DFT results

α-cristobalite SiO2(101) slab with single (Q3) silanols at a coverage of 4.9 nm⁻², C atom (in C10H10O3Sc; bonded to H, O and 2 C; one of 2 alike) of the adsorbed product of the step O-Sc(C5H5)2* + O3 → O-Sc(C5H5)(C5H5O3)* (earlier: ScCp3 binds at O-H and loses Cp as CpH), adsorption density 0.61 nm⁻² by r2SCAN ΔSCF on r2SCAN+rVV10 geometries (remark: not checked against measurements; the product may have lower forms) -> core-level C 1s binding-energy shift (relative to C bonded to H, 2 C and Sc in gaseous ScCp3) 2.06 eV, initial-state part of the C 1s shift (relative to C bonded to H, 2 C and Sc in gaseous ScCp3) 2.22 eV, final-state (screening) part of the C 1s shift (relative to C bonded to H, 2 C and Sc in gaseous ScCp3) -0.16 eV
TS1 for hydrolysis of the Si-N bond by water in the silicon nitride cluster SiF3-NHSiF3, aqueous, 3 further explicit waters, in pure water, associative path; at this point: Si-O forms by B3LYP-D4/C-PCM -> Si–N_LG distance (LG: leaving group) 1.686 Å, magnitude of the imaginary wavenumber 31 cm^-1, silicon–oxygen separation along the forming bond 2.628 Å, angle between the forming bond and the leaving-group bond 77 deg
wurtzite ZnO, Mn-on-Zn substitution, charge state +1, 4 unpaired electrons by PBEsol (remark: from a small supercell, whose images affect the defect strongly; sensitive to a small gap between the defect's levels) -> Mn–O bond-stretching stiffness for each of the 2 O atoms closest to Mn 6.9 eV/Å², Mn–O bond-stretching force constant k (3rd closest O atom) 6.3 eV/Å², bond-stretching force constant k between Mn and its 4th closest O atom 4.8 eV/Å²
reaction Ti(CH3CH(CH3)O)4* → Ti(CH3CH(CH3)O)3(CH3C(CH3)O)* + H* on Si-terminated C54-TiSi2(111) precovered with 8.8 Si per nm², supercell area of 1.82 nm² by r2SCAN+rVV10//rev-vdW-DF2 (remark: the same calculation in rev-vdW-DF2 missed its lab check on clean surfaces' barriers; the barrier may be too high, as the path starts above the reactants' lowest state; the search may have missed a lower arrangement of the layer) -> ETS − EIS, with the adsorbed reactant as initial state 1.69 eV, TS energy vs. gas-phase reactant -0.20 eV